compound; symmetry; functional; remark; formation energy from the elements [eV per atom]
Te6 Ti2 Zr1; P-31m, No. 162; r2SCAN+rVV10; -; -0.90
Re1 S3 Se1 Ti1; P3m1, No. 156; rVV10; -; -0.78
Cd5 O1 Te4; I-4m2, No. 119; LDA; doubtful: it includes the strain energy of another functional's geometry; -0.43
NbNi6Sn; P4/mmm; PET-OMat-S (machine-learned potential); -; -0.23